Simulation summary

DFT (PBE) predicts that Cs<sub>2</sub>RbBiF<sub>6</sub> (Fm-3m) (lattice fixed to that of Cs<sub>2</sub>RbYF<sub>6</sub>) has an average nearest-neighbor distance of 2.542 Å and a mean bond length between the Bi site and its 6 nearest neighbours of 2.264 Å.
DFT (PBEsol) predicts that TiO2 (P42/nmc) (on the lattice of HfO2) has an average nearest-neighbor distance of 1.946 Å and a mean bond length between the Ti site and its 4 nearest neighbours of 1.946 Å.